Simulation summary

Q: What does optB88-vdW give for AgAuS in Ima2 (P1 order with 50% unlike pairs) (remark: doubtful: it includes the strain energy of another functional's geometry)?
A: The formation energy from the elements is 0.01 eV atom⁻¹.

Task: estimate the r2SCAN meta-GGA result for Li₅BiO₅ in No. 12.
Answer: formation energy from the elements -1.83 eV atom⁻¹

Task: estimate the N12 result for Fe5PdNi6 in Cmmm (remark: doubtful: it includes the strain energy of another functional's geometry).
Answer: formation energy from the elements -0.01 eV atom⁻¹

Q: What does r2SCAN meta-GGA give for BeCd₃S₂Se₂ in No. 160?
A: The formation energy from the elements is -0.77 eV atom⁻¹.

Task: estimate the rVV10 result for C₂₈H₂₆Pb₂ in No. 2.
Answer: formation energy from the elements 0.06 eV atom⁻¹

Task: estimate the GGA-PBEsol result for Cd₄ScAlO₇ in No. 194.
Answer: formation energy from the elements -1.85 eV atom⁻¹

Task: estimate the r2SCAN meta-GGA result for Co3Zn2B2 in Cmmm (remark: doubtful).
Answer: formation energy from the elements -0.10 eV atom⁻¹

Q: What does GGA-PBEsol give for Cs₄CrSe₄ in No. 121?
A: The formation energy from the elements is -0.94 eV atom⁻¹.

Task: estimate the rVV10 result for ordered Mg₁.₅Cd₀.₅Hf₂Ni₃ in No. 6.
Answer: formation energy from the elements -0.21 eV atom⁻¹

Task: estimate the rSCAN result for Hg₃GeS₂Se₂ in No. 65 (remark: doubtful: it includes the strain energy of another functional's geometry).
Answer: formation energy from the elements -0.10 eV atom⁻¹

Q: What does BEEF-vdW give for ordered Hg₀.₂Zn₀.₈S₀.₄Te₀.₆ in No. 160?
A: The formation energy from the elements is -0.44 eV atom⁻¹.

Task: estimate the r2SCAN meta-GGA result for RuSi₃O₈ in No. 71.
Answer: formation energy from the elements -2.41 eV atom⁻¹

Task: estimate the r²SCAN+rVV10 result for WPtSe₂Te₂ in No. 164.
Answer: formation energy from the elements -0.15 eV atom⁻¹

Task: estimate the r2SCAN meta-GGA result for Mg4LaGa3 in P4/mmm.
Answer: formation energy from the elements -0.39 eV atom⁻¹

Task: estimate the HSE06 hybrid DFT result for TiIn₃C₃ in No. 194 (remark: doubtful: a missing or small moment may come from starting with too little spin, or none).
Answer: formation energy from the elements 0.78 eV atom⁻¹

Q: What does r2SCAN meta-GGA give for monoclinic La₂Ti₂O₇?
A: The formation energy from the elements is -3.64 eV atom⁻¹.

Task: estimate the rVV10 result for C₄F₄S₃ in No. 2.
Answer: formation energy from the elements -0.53 eV atom⁻¹

Q: What does AM05 give for MgAsF₅ in No. 71?
A: The formation energy from the elements is -2.61 eV atom⁻¹.

Q: What does GGA-PBEsol give for BaScCuTe₂Se in No. 36?
A: The formation energy from the elements is -1.26 eV atom⁻¹.

Q: What does HSE06+D3(BJ) give for AsS₂ in No. 194 (remark: doubtful: it includes the strain energy of another functional's geometry)?
A: The formation energy from the elements is 0.34 eV atom⁻¹.

Task: estimate the PET-OMat-S (machine-learned potential) result for Cs₃K₂AuAs₂ in No. 166.
Answer: formation energy from the elements -0.42 eV atom⁻¹

Q: What does GGA-PBEsol give for Ge₂PbS₃ in No. 164?
A: The formation energy from the elements is -0.34 eV atom⁻¹.

Q: What does rVV10 give for C8H18N2Se4 in C2/m?
A: The formation energy from the elements is -0.07 eV atom⁻¹.

Task: estimate the PET-OMAD-S (machine-learned potential) result for Zr₃AlS in No. 63 (remark: doubtful: it relaxed to a cell whose proportions differ from the given one's by over 8%).
Answer: formation energy from the elements -0.96 eV atom⁻¹